## triclinic Ag₂ZnGeTe₂Se₂ [P1], start: r²SCAN
G₀W₀@r2SCAN results
minimum direct band gap Eg (G0W0 on r2SCAN): 1.08 eV
direct QP gap minus fundamental QP gap (G_0W_0 from r2SCAN): 0.00 eV

## orthorhombic ScZr₃N₄ [Cmmm], (201) surface plane
r²SCAN results
electron work function: 2.02 eV

## tetragonal Zr₂AlSi₂ [P4/mbm], slab: large
RPBE results
remark: −1.53 eV on another face
RPBE-calculated oxygen adsorption energy ΔE_O*: -1.94 eV

## RbK2OCl [P4/mbm]
r2SCAN+rVV10 results
elongation of the equilibrium morphology: 1
flatness of the minimum-surface-energy crystal shape: 1.053
area fraction of the dominant facet family in the Wulff shape: 26 %
average surface energy γ_avg of the Wulff particle: 0.33 J m-2
energy of formation of a 5 nm nanocrystal: -1.528 eV/atom
sphericity Ψ of the equilibrium particle shape: 0.92

## tetragonal CaPr₂Te₄ [I4̄2d]
G₀W₀@r2SCAN, before the exciton results
remark: 4f levels left out
one-shot GW bandgap before subtracting the exciton binding energy: 2.14 eV

## Na2CdS2 [P3m1], neutral Cd vacancy, Cd-rich
r2SCAN+rVV10 results
defect formation energy: 2.81 eV

## GaAlN2 [P3m1]
r2SCANh results
computed Eg: 4.19 eV

## tetragonal Pd₃Pt₂ [I4/mmm], (105) surface plane
r²SCAN results
surface energy σ: 1.60 J m-2

## inverse spinel dizinc stannate [Imma]
r²SCAN results
shear modulus G: 65 GPa
Young's modulus E: 173 GPa

## Mg2GaPN4 [Pc]
HSE06 results
computed lowest direct bandgap: 5.18 eV
computed band gap in the presence of spin-orbit coupling: 4.83 eV

## monoclinic BaPt₄As₆ [C2/c]
HSE06 with spin-orbit coupling results
computed Eg: 0.64 eV

## hexagonal LiYSi [P6̄2m]
r²SCAN results
mass density: 3.40 g cm⁻³
decomposition energy (negative if stable): -68 meV/atom
cohesive energy Ec: 4.12 eV/atom
N(EF): 0.06 per eV per atom

## monoclinic Ca₂Pd₂Ga [C2/c]
r²SCAN results
atomic volume: 21.3 A^3/atom

## BaZn2O3 [Immm]
HSE06 results
formation energy from the elements: -1.88 eV/atom

## tetragonal ScAsTe [P4/nmm], (001) surface plane
r2SCAN+rVV10 results
surface energy σ: 0.36 J m-2

## orthorhombic Hf₂Ir [Pnma]
r²SCAN results
mass density: 15.27 g cm⁻³
cohesive energy Ec: 7.43 eV/atom
N(EF): 0.626 per eV per atom

## Nb3Sb2Te5 [I-43m]
r2SCAN+rVV10 results
bulk elastic modulus: 102 GPa

## Pd3Pt2Sb [Cmmm]
r²SCAN results
formation energy from the elements: -0.25 eV/atom

## triclinic La₁₇Sn₆WO₃₆ [P1]
r²SCAN results
atomic volume: 17.5 A^3/atom

## rhombohedral Ca₇PdF₁₆ [R3̄m]
PBE0 results
formation energy from the elements: -3.74 eV/atom

## KTaSBr4 [C2], (100) surface
band alignment (HSE06, as a correction to r2SCAN+rVV10) results
HSE06 minimum band offset relative to rutile TiO₂: -0.91 eV
energy barrier for hole transfer from rutile-phase TiO₂ calculated with HSE06: -0.91 eV
electron barrier height Φe from rutile-phase TiO₂ at the lowest-energy face calculated with HSE06: 0.34 eV

## Y3InN2 [P63/mmc]
r2SCAN+rVV10 results
formation energy from the elements: -1.52 eV/atom

## In5As3Se3 [Cm]
HSE06 results
computed lowest direct bandgap: 1.01 eV
mass density: 5.28 g cm⁻³
decomposition energy (negative if stable): 15 meV/atom

## tetragonal Cu₈Sn [I4/mmm]
r²SCAN results
formation energy from the elements: 0.04 eV/atom